Q: What does transition-state theory on ωB97M-V//r2SCAN+rVV10 give for the reaction O-H* + HfCp2Cl2 → O-Hf(C5H5)Cl2* + CpH (HfCp2Cl2 = dichlorobis(cyclopentadienyl)hafnium) on hydroxylated m-ZrO2(-111), bridging OH coverage 4.5 nm⁻² (1.33 nm² periodic slab, gas held at 10 Pa) (remark: r2SCAN+rVV10 missed its lab check on sticking probabilities; a higher saddle may lie on the way; a lower path may exist; includes a rearrangement of the surface; other bonds change too)?
A: The Arrhenius parameter E_a for the rate constant from the adsorbed state at 250 °C is 1.26 eV and the decadic logarithm of the rate coefficient in s⁻¹ for reaction out of the adsorbed state at 250 °C is 1.5.

Q: What does transition-state theory on ωB97M-V//r2SCAN+rVV10 give for the reaction O-H* + Al(iBu)3 → O-Al(iBu)2* + isobutane (Al(iBu)3 = triisobutylaluminium) at a full inhibitor layer of (dimethylamino)trimethylsilane (bound by SiMe3(NMe2) + H* → SiC3H9* + C2H7N; 2.8 per nm²), less one molecule per cell, on amorphous SiO2 with 4.1 OH per nm² (1.45 nm² cell, gas at 10 Pa) (remark: not checked against measurements; one patch of a glass that a learned potential made; the slab has a lower form; with estimated vibrations)?
A: The Arrhenius parameter E_a for the rate constant from the adsorbed state at 250 °C is 0.76 eV, the decadic logarithm of the rate coefficient in s⁻¹ for reaction out of the adsorbed state at 250 °C is 5.7, the log10 of the rate constant of the reverse reaction in s⁻¹ at 250 °C is -12.2, the Arrhenius-form activation energy for release of the gaseous product from the surface at 250 °C is 0.38 eV, the base-10 logarithm of the product desorption rate constant in s⁻¹ at 250 °C is 11.6 and the log10 of the probability of reaction per gas-surface collision at 250 °C is -3.8.

Q: What does transition-state theory on r2SCAN+rVV10 give for the reaction Si-H* + MoO2Cl2 → Si-Cl* + MoHO2Cl on Si(100)-(2×1), with one H on each dimer atom (1.18 nm² cell, gas at 10 Pa) (remark: this method missed its lab check on sticking probabilities; a lower, reacted state exists)?
A: The Arrhenius parameter E_a for the rate constant from the adsorbed state at 250 °C is 0.99 eV, the base-10 logarithm of the Arrhenius A factor for reaction from the adsorbed precursor state in s⁻¹ at 250 °C is 12.1, the decadic logarithm of the rate coefficient in s⁻¹ for reaction out of the adsorbed state at 250 °C is 2.6, the log10 of the rate constant of the reverse reaction in s⁻¹ at 250 °C is 7.4 and the log10 of the probability of reaction per gas-surface collision at 250 °C is -10.8.

Task: estimate the transition-state theory on optB88-vdW//r2SCAN+rVV10 result for the reaction Ru(EtCp)2 → C14H17Ru* + H* (by C-H scission; Ru(EtCp)2 = bis(ethylcyclopentadienyl)ruthenium) at a full inhibitor layer of butylsilane (bound by SiH3(nBu) → SiC4H11* + ½ H2; 6.1 per nm²), less one molecule per cell, on bare Cu(111) (1.48 nm² cell, gas at 10 Pa) (remark: not checked against measurements; an unconfirmed saddle; with estimated vibrations).
Answer: Arrhenius parameter E_a for the rate constant from the adsorbed state at 250 °C 2.85 eV, decadic logarithm of the rate coefficient in s⁻¹ for reaction out of the adsorbed state at 250 °C -13.5 and log10 of the probability of reaction per gas-surface collision at 250 °C -22.1